Computed values

Calculations on CuBeInS3 in Cc with HSE06, on the structure from r²SCAN yield an ε∞ (HSE06) of 6.13.